When LiLa2FeO6 (R-3) is calculated with vdW-DF-C09 (remark: not the ground state), the largest single-site spin moment (m_max) is 2.324 μ_B.